When Mg2Sc2Pd3Pt9 [Cm] (Cm order with 42% unlike pairs) is calculated with optB88-vdW (remark: doubtful: it includes the strain energy of another functional's geometry), the energy relative to the I4/mmm order is 0.470 meV/atom. We ran GGA-PBEsol on Sc2TiN3 [Cmcm] (remark: doubtful) and found that its energy relative to the I4/mmm order is -0.738 meV/atom. When Au4Sn2BiSb [Cccm] is calculated with DFT-LDA (remark: doubtful: it includes the strain energy of another functional's geometry), the energy relative to the I4/mmm order is -2.378 meV/atom. We ran HSE on Ti6CuRhPt4 [Pmmm] (remark: doubtful: it includes the strain energy of another functional's geometry) and found that its energy relative to the I4/mmm order is -9.506 meV/atom. We ran HSE on CdSn2S3 [Cmmm] (remark: doubtful: it includes the strain energy of another functional's geometry) and found that its energy relative to the I4/mmm order is 19.76 meV/atom. When AgBiSb2Te4 [Pmmm] is calculated with r²SCAN, the energy relative to the I4/mmm order is -4.487 meV/atom. When Sc6CoNi [Pmmm] is calculated with BEEF-vdW (remark: doubtful: it includes the strain energy of another functional's geometry), the energy relative to the I4/mmm order is -0.653 meV/atom. When Y6Au4AlGa [Cmmm] is calculated with HISS (remark: doubtful: it includes the strain energy of another functional's geometry), the energy relative to the I4/mmm order is -2.314 meV/atom.